DFT (r2SCAN) run on InGaZnO4 (amorphous, quench rate = 270 K/ps), O atom (bonded to 1 In and 2 Ga; 3.10 Å from the defect) at an O vacancy (charge +2; the missing O was bonded to 1 In and 2 Ga; nearest metals Ga at 1.6 Å, Ga at 2.1 Å, In at 2.3 Å, In at 3.3 Å and Zn at 3.6 Å) (remark: such values missed their lab check; a learned potential made the glass; includes a lasting rearrangement of the glass) finished: NQCC C_Q for ¹⁷O = 5.63 MHz, EFG asymmetry parameter η = 0.60